| compound | symmetry | system | method | remark | result |
|---|---|---|---|---|---|
| beta-Ga2O3 | C2/m | complex of a zinc substitutional on gallium and a tin substitutional on gallium | HSE06 hybrid DFT | shallow levels aren't counted | highest stable q 2 e; lowest charge at which the defect is stable 0 e |
| tetragonal SrFe2As2 (strontium iron arsenide) | I4/mmm | (001) surface, top layer a half-occupied layer of Sr, then As | r2SCAN meta-GGA | - | azimuthally averaged tensile surface stress -0.1 N/m |
| trigonal SrMg5P4 (strontium magnesium phosphide) | P-3m1 | (0001) surface, top layer a half-occupied layer of Mg, then P, from the bulk band edges | r2SCAN meta-GGA | - | ionisation energy 3.94 eV |
| CaV1.5Cr0.5O4 | P21/c | random alloy | r²SCAN+U | - | average sphere-integrated spin moment magnitude per Cr atom 2.42 μB; average sphere-integrated spin moment magnitude per V atom 1.49 μB |